{"formula": "Mn3O12Se4", "sg": "P-1", "xc": "r2SCAN+U+rVV10", "bulk modulus [GPa]": 29}
{"formula": "BaMgPF", "sg": "P4/nmm", "xc": "DFT-r2SCAN", "bulk modulus [GPa]": 52}
{"formula": "Ru5Si4Zn", "sg": "P4/mmm", "xc": "DFT-r2SCAN", "shear modulus [GPa]": 94, "Young's modulus [GPa]": 250}
{"formula": "(123) MnMo5Ta6 surface", "sg": "Immm", "xc": "DFT-r2SCAN", "work function [eV]": 4.63}
{"formula": "Fe5Ni2", "sg": "I4/mmm", "xc": "DFT-r2SCAN", "remark": "the magnetic order is undecided", "largest atomic moment [μB]": 2.97, "magnetisation [T]": 2.19, "size of the spin polarisation at Fermi level [%]": 67.4, "lead of parallel spins over the best other order [meV per magnetic atom]": 3}
{"formula": "(100) Mg4S6Si surface", "sg": "Cc", "xc": "DFT-r2SCAN", "surface energy [J/m²]": 0.49}
{"formula": "AlMgO5P", "sg": "P2_1/c", "xc": "derived from the RPA on the volume (on r2SCAN's orbitals)", "density by the RPA [g/cm³]": 2.696, "expt.": "AlMgO5P (α, monoclinic): density 2.708 g/cm³ (298 K, calculated from X-ray cell)"}
{"formula": "CaV2O(PO4)2", "sg": "Pnma", "case": "transition: Curie", "xc": "HSE06 fit to orders", "mean-field Curie temperature by the fit to orders in HSE06 [K]": 68, "Curie-Weiss temperature by the fit to orders in HSE06 [K]": 67, "magnon bandwidth by the fit to orders in HSE06 [meV]": 32}
{"formula": "Ti2ReAl3", "sg": "P63/mmc", "case": "double counting: fixed, bands: pbesol, kelvin: 600", "xc": "PBEsol+DMFT at 600 K with a fixed double counting, paramagnetic", "paramagnet's gap by DMFT [eV]": 0.0, "mass enhancement by DMFT": 1.18, "electronic heat capacity coefficient γ by DMFT, per formula unit [mJ/(mol K²)]": 10.1, "lasting local moment by DMFT [μB]": 0.18, "instantaneous local moment by DMFT [μB]": 1.602}
{"formula": "AgPd4Te", "sg": "P2_1/m", "xc": "r2SCAN+rVV10", "energy of formation [eV per atom]": -0.21}
{"formula": "trinickel phosphide", "sg": "I-4", "xc": "the RPA on formation and cohesion (on r2SCAN's orbitals)", "cohesive energy by the RPA [eV per atom]": 4.39, "formation energy by the RPA [eV per atom]": -0.36, "expt.": "formation enthalpy -220 kJ/mol"}
{"formula": "Al2S5Zn2", "sg": "P2_1", "xc": "r2SCAN+rVV10", "volume [Å³ per atom]": 20.4}
{"formula": "AsBeRb", "sg": "P6_3/mmc", "xc": "r2SCAN+rVV10", "relative energy of the half-Heusler form [meV per atom]": 881}
{"formula": "Ir4V3W", "sg": "Cmmm", "xc": "DFT-r2SCAN", "remark": "the magnetic order is undecided", "largest atomic moment [μB]": 0.50, "magnetisation [T]": 0.08, "size of the spin polarisation at Fermi level [%]": 14, "lead of parallel spins over the best other order [meV per magnetic atom]": 0.0}
{"formula": "P2Sr", "sg": "Pna2_1", "xc": "diffusion Monte Carlo on cohesion (with LDA's fixed nodes)", "cohesive energy by diffusion Monte Carlo [eV per atom]": 3.57}
{"formula": "ScNiSn", "sg": "Pnma", "case": "(210) surface, no spin", "xc": "DFT-r2SCAN", "work function [eV]": 3.86}